Calculated properties

| Compound | Symmetry | Case | Method | Remark | Result |
|---|---|---|---|---|---|
| zincblende gallium arsenide | - | O-on-As substitution complexed with the H interstitial | r2SCAN meta-GGA | - | metastable trap level E$_t$ − E$_v$ (2+/1+) 0.27 eV; metastable trap level E$_t$ − E$_v$ (1+/0) -0.08 eV |
| HfZrO4 | Pc | Y on Zr's site next to interstitial H, an ordered alloy | HSE06 hybrid DFT | - | metastable trap level E$_t$ − E$_v$ (0/1-) 5.43 eV; metastable trap depth E$_c$ − E$_t$ (0/1-) 0.15 eV; metastable trap level E$_t$ − E$_v$ (1-/2-) 2.63 eV; metastable trap depth E$_c$ − E$_t$ (1-/2-) 2.95 eV |
| monoclinic zirconia | - | C-on-O substitution complexed with a F-on-O substitution | HSE06 hybrid DFT | - | metastable trap level E$_t$ − E$_v$ (6+/5+) 1.50 eV; metastable trap depth E$_c$ − E$_t$ (6+/5+) 3.71 eV; metastable trap level E$_t$ − E$_v$ (5+/4+) 2.91 eV; metastable trap depth E$_c$ − E$_t$ (5+/4+) 2.30 eV; metastable trap level E$_t$ − E$_v$ (4+/3+) 2.90 eV; metastable trap depth E$_c$ − E$_t$ (4+/3+) 2.31 eV |
| corundum (alumina) | - | La-on-Al substitution complexed with the Cu interstitial | HSE06 hybrid DFT | the host may rearrange around La_Al–Cu_i(-1) | metastable trap level E$_t$ − E$_v$ (0/1-) 6.74 eV; metastable trap depth E$_c$ − E$_t$ (0/1-) 1.37 eV |
| sinoite (disilicon dinitride oxide) | - | B-on-Si substitution complexed with a N vacancy defect | HSE06 hybrid DFT | B_Si–v_N can rearrange into a lower defect | metastable trap level E$_t$ − E$_v$ (1+/0) 0.65 eV; metastable trap depth E$_c$ − E$_t$ (1+/0) 5.96 eV; metastable trap level E$_t$ − E$_v$ (0/1-) 5.42 eV; metastable trap depth E$_c$ − E$_t$ (0/1-) 1.19 eV; metastable trap level E$_t$ − E$_v$ (1-/2-) 5.24 eV; metastable trap depth E$_c$ − E$_t$ (1-/2-) 1.36 eV |
| bixbyite yttrium oxide | - | Ge-on-Y substitution complexed with the H interstitial | r2SCAN meta-GGA | - | metastable trap level E$_t$ − E$_v$ (2+/1+) 2.99 eV; metastable trap level E$_t$ − E$_v$ (1+/0) 1.99 eV; metastable trap level E$_t$ − E$_v$ (0/1-) 3.90 eV; metastable trap level E$_t$ − E$_v$ (1-/2-) 2.69 eV; metastable trap level E$_t$ − E$_v$ (2-/3-) 4.71 eV |
| m-hafnium oxide | - | Ba-on-Hf substitution | HSE06 hybrid DFT | - | metastable trap level E$_t$ − E$_v$ (1-/2-) 1.51 eV; metastable trap depth E$_c$ − E$_t$ (1-/2-) 4.18 eV |
| beta-Ga2O3 | C2/m | Be on Ga's site next to a vacancy of Ga | r2SCAN meta-GGA | Be_Ga–v_Ga(0) can rearrange into a lower defect; Be_Ga–v_Ga can rearrange into a lower defect | metastable trap level E$_t$ − E$_v$ (0/1-) 0.53 eV |